Task: estimate the r2SCAN meta-GGA result for CaRuO5 in Cc.
Answer: mean atomic volume 14.5 Å3/atom

Q: What does r2SCAN+U+rVV10 give for orthorhombic sulfur dioxide (SO2) in Aea2?
A: The volumetric mass density is 2.09 g/cm3.
In experiments on SO2 (phase not stated), the density is 1.928 g/cm³ (82 K).

Task: estimate the r2SCAN+rVV10 result for La2CoTiS5 in P21/m.
Answer: calculated smallest direct band-gap energy Eg,dir 0.35 eV

Task: estimate the r2SCAN meta-GGA result for triclinic Sr3AlWN5 (strontium aluminum tungsten nitride) in P1.
Answer: calculated smallest direct band-gap energy Eg,dir 2.48 eV

Task: estimate the r2SCANh result for CsInSiO4 in R-3.
Answer: formation enthalpy -2.29 eV atom⁻¹

Q: What does r2SCAN+rVV10 give for orthorhombic Li2CaB6Te2 in Aea2?
A: The volumetric mass density is 3.51 g/cm3, the decomposition energy ΔEd (compound minus competing phases) is 199 meV atom⁻¹ and the cohesive energy (E_coh) is 4.86 eV atom⁻¹.

Q: What does r2SCAN meta-GGA give for cubic GeV2S4 in Fd-3m?
A: The volumetric mass density is 3.88 g/cm3, the decomposition energy ΔEd (compound minus competing phases) is 54 meV atom⁻¹ and the cohesive energy (E_coh) is 4.51 eV atom⁻¹.

Task: estimate the r2SCAN meta-GGA result for orthorhombic Ti2GaSi (titanium gallium silicide) in Pmc2_1.
Answer: mean atomic volume 15.6 Å3/atom